Computed values

Crystal; System; Theory; Remark; Reaction energy ΔE for V_O (charge 0) + ½N2 → filled site (charge -1) with EF at the conduction band minimum (negative if favourable) [eV]; Reaction energy ΔE for V_O (charge +2) + ½N2 → filled site (charge -1) with EF at the conduction band minimum (negative if favourable) [eV]
O-site N dopant in a-InGaZnO4 (270 K/ps quench); O site, d(O–Zn) = 1.87, 1.98 Å and d(O–In) = 2.08, 2.22 Å in the pristine structure; DD-PBE0; "a learned potential made the glass; not checked against measurements, and a related check on crystals missed; one site in one model"; -0.21; -1.77